Simulation summary

When CuCoNiAl3 (P3m1, no. 156) is calculated with PET-OMat-S (machine-learned potential), the wavenumber of the lowest-lying optical phonon at the Brillouin zone centre (negative if imaginary) is 121.2 1/cm.
We ran DFT (LDA) on cubic silver tantalate and found that its calculated energy gap is 1.61 eV.
When Hf2ZrTiO8 (Pmm2, no. 25) is calculated with DFT (r2SCAN), the cell volume per atom is 10.8 A^3/atom.
Measurements on GaSe (P63/mmc) find a density of 5.03 g/cm³ (hexagonal) and a = 3.759 Å (β (GaS type), β assignment uncertain). We ran PBE+D3(BJ) on β-GaSe (P63/mmc) and found that its theoretical density is 5.007 g/cc, its nearest-neighbor distance averaged over all atoms is 2.467 Å, its a-axis lattice constant is 3.777 Å, its c-axis lattice parameter is 15.97 Å and its mean bond length between the Se site and its 3 nearest neighbours is 2.482 Å.
We ran DFT (r2SCAN) on Sr2ZrRuO6 (I4/m, no. 87) (ε_biax = -1.5% in the (001) plane) and found that its a-axis lattice constant is 5.582 Å, its c-axis lattice parameter is 8.206 Å, its theoretical density is 6.021 g/cc, its nearest-neighbor distance averaged over all atoms is 2.110 Å, its shortest bond length from Zr to its first coordination sphere is 2.053 Å and its d_max from Zr to its first coordination shell is 2.092 Å.
We ran DFT (PBEsol) on TiSiC2 (P3m1, no. 156) (P3m1 ordered phase, 12% dissimilar pairs) (remark: doubtful: it includes the strain energy of another functional's geometry) and found that its ΔH_f is -0.15 eV per atom.
When Ga2AlAs2Sb (Imm2, no. 44) (uniaxial strain ε = -1.5% along [100]) is calculated with PET-OMAD-S (machine-learned potential), the strain-induced change in total energy is 1.535 meV per atom and the tension-positive uniaxial stress is -1.358 GPa.
When GeSi9 (R3m) is calculated with r2SCAN+rVV10, the directionally averaged hole effective mass (harmonic mean) is 0.212 mₑ.